Simulation summary

| Crystal | Space group | Functional | Result |
|---|---|---|---|
| tetragonal CaMg9Rh2 | I4_1/amd | r²SCAN | absorptive part of the interband relative permittivity at 0.5 eV 151; absorptive part of the interband relative permittivity at 0.75 eV 81; absorptive part of the interband relative permittivity at 1 eV 38; absorptive part of the interband relative permittivity at 1.25 eV 26; absorptive part of the interband relative permittivity at 1.5 eV 19; absorptive part of the interband relative permittivity at 2 eV 14 |
| tetragonal HfTi2Ni9 | P4/mmm | r²SCAN | principal EFG component Vzz at the Hf site -0.48 ×10²¹ V/m²; EFG asymmetry (Hf) 0.00; modulus of the hafnium nuclear quadrupole coupling e²Qq/h 38.9 MHz; highest nuclear quadrupole resonance frequency of hafnium 8.34 MHz; principal EFG component Vzz at the Ti site -0.07 ×10²¹ V/m²; EFG asymmetry (Ti) 0.00 |
| orthorhombic V5Ru6Zn | Cmmm | r²SCAN | V 3d PDOS at EF (states/eV/V atom) 1.13; Ru 4d PDOS at EF (states/eV/Ru atom) 0.38; Zn 3d PDOS at EF (states/eV/Zn atom) 0.009 |
| Ca2Cu4AuAs3 | P-4m2 | r²SCAN | Cu 3d electron count per atom (filled states) 9.8; occupied Cu 3d band centre relative to EF -3.18 eV; Au 5d electron count per atom (filled states) 9.7; occupied Au 5d band centre relative to EF -4.99 eV; As 4s electron count per atom (filled states) 1.7; occupied As 4s band centre relative to EF -11.54 eV |
| trigonal CePuPBr2 | P3m1 | r2SCAN+rVV10 | free-carrier plasma frequency 1.46 eV; root-mean-square Fermi velocity 2.40 ×10⁵ m/s; ρ·λ 64.0 ×10⁻¹⁶ Ω m²; minimum plasma energy ħω_p 0.30 eV; ħω_p (max) 1.78 eV; resistivity–mean free path product along the best axis 43.3 ×10⁻¹⁶ Ω m² |
| orthorhombic Y(SeO3)Br | Pnma | r²SCAN | average electron effective mass 3.00 m_e |
| orthorhombic Sr2In3Bi3 | Pmmm | r2SCAN+rVV10 | ρλ figure of merit along the worst transport axis 26.4 ×10⁻¹⁶ Ω m² |
| tetragonal Hf2ZrGeO8 | I-42m | r²SCAN | hole effective mass mh* in the (001) plane 2.7 m_e; hole effective mass along [001] 2.7 m_e |
| tetragonal Sr2Ag3ZnGe4 | P-4m2 | r²SCAN | wavelength of the dip in reflectivity 560 nm; reflectivity at the bottom of the spectral dip 36 % |
| monoclinic Tl2U2TiSe6 | C2/m | r2SCAN+rVV10 | calculated VBM–CBM gap 0.00 eV |
| tetragonal ScHf2Co2 | P4/mbm | r²SCAN | average volume per atom 17.2 Å^3/atom |
| orthorhombic Mg2NiPdAs2 | Ibam | HSE06 | calculated VBM–CBM gap 0.00 eV |